DFT results

Calculations on tetragonal MgPt2Cu (No. 123) with DFT-r2SCAN yield a Pt 5d partial density of states at the Fermi level per eV per Pt atom of 0.36 and a Cu 3d partial density of states at the Fermi level per eV per Cu atom of 0.19.